Calculated properties

GFN1-xTB (tight binding) gives WMoS4 (space group P-6m2) (-1.2% biaxial strain in the (0001) plane) (remark: doubtful: it relaxed to a cell whose proportions differ from the given one's by over 8%) a hole eff. mass (directional harmonic avg.) of 0.788 m_0, a strain energy per atom of 3.418 meV per atom and an average of the two in-plane principal stresses (tension taken as positive) of -2.675 GPa.